Calculated properties

When SbB5N6 (space group Cm, #8) is calculated with rev-vdW-DF2, the calculated smallest direct gap is 3.179 eV.

When NaLuO2 (space group R-3m) is calculated with PBE+U, the calculated smallest direct gap is 3.574 eV.